{"compound": "ScTaO₄ (scandium tantalum oxide)", "space_group": "P2₁", "method": "LDA", "calculated bandgap [eV]": 3.08}